{"formula": "Sc8Li3Mg", "sg": "Cm, #8", "xc": "r2SCAN", "calculated band gap [eV]": 0.00}
{"formula": "MgTiRhIn", "sg": "F-43m, #216", "case": "at the lattice parameters of MgTiRhAl", "xc": "evGW0@r2SCAN", "calculated band gap [eV]": 1.11}
{"formula": "ε-TaN", "sg": "P-62m, #189", "case": "biaxial ε∥ = +1.6%, (0001) plane", "xc": "HSE06", "calculated band gap [eV]": 0.00, "lab value": "unstrained TaN (ε, hexagonal, P-62m): band gap = 0 eV (a metal, no gap)"}
{"formula": "MgLaScIn", "sg": "F-43m, #216", "xc": "rev-vdW-DF2", "calculated band gap [eV]": 0.00}
{"formula": "Mg2WO5", "sg": "Cmcm, #63", "xc": "r2SCAN+D3(BJ)-ATM", "calculated band gap [eV]": 2.84}
{"formula": "Ca4Au4Bi3As", "sg": "Imm2, #44", "xc": "vdW-DF3-opt2", "calculated band gap [eV]": 0.00}
{"formula": "Li3InAg2At6", "sg": "P31m, #157", "xc": "DD-RSH-CAM", "calculated band gap [eV]": 3.60}
{"formula": "Ta2Nb2AsN3", "sg": "Pmm2", "case": "+0.8% biaxial strain in the (001) plane", "xc": "HSE06", "calculated band gap [eV]": 0.45}
{"formula": "NaIn2GaI4", "sg": "P2/m", "case": "+1.5% uniaxial strain along [001]", "xc": "HSE06", "calculated band gap [eV]": 1.84}
{"formula": "MnFeAuAl3", "sg": "I4/mmm, #139", "xc": "PBEsol+DMFT", "calculated band gap [eV]": 0.00}
{"formula": "MgHfIrGa", "sg": "F-43m, #216", "xc": "SCAN", "calculated band gap [eV]": 0.00}
{"formula": "In2GaN3", "sg": "P-3m1, #164", "case": "biaxial ε∥ = +2%, (0001) plane", "xc": "GLLB-SC", "calculated band gap [eV]": 0.67}